Simulation summary

| Crystal | Symmetry | Method | Modulus of rigidity (G) [GPa] | Elastic modulus (E) [GPa] |
|---|---|---|---|---|
| SiSe2 | I-42d | r²SCAN | 17 | 42 |